{"formula": "BeInAlS4", "sg": "I-4, #82", "case": "bands: hse06, direction: fastest, kelvin: 300, field: 100, length: 50", "xc": "ensemble Monte Carlo (on r2SCAN's valleys corrected by HSE06)", "electron mobility parallel to the electric field (Monte Carlo) [cm²/(V s)]": 230}
{"formula": "InAlP2", "sg": "P-4m2", "case": "bands: hse06, direction: fastest, kelvin: 300, field: 100, length: 50, mass: 0.22", "xc": "ensemble Monte Carlo (on r2SCAN's valleys corrected by HSE06, with an input set by hand)", "remark": "with an input chosen by hand", "electron mobility parallel to the electric field (Monte Carlo) [cm²/(V s)]": 560}
{"formula": "SiSeS", "sg": "I2_12_12_1, #24", "case": "bands: hse06, direction: fastest, kelvin: 300, field: 100, length: 50", "xc": "ensemble Monte Carlo (on r2SCAN's valleys corrected by HSE06)", "remark": "with couplings borrowed from higher states", "electron mobility parallel to the electric field (Monte Carlo) [cm²/(V s)]": 110}
{"formula": "GaSe", "sg": "C2/m, #12", "case": "bands: hse06, direction: fastest, kelvin: 300, field: 100, length: 50", "xc": "ensemble Monte Carlo (on r2SCAN's valleys corrected by HSE06)", "electron mobility parallel to the electric field (Monte Carlo) [cm²/(V s)]": 500}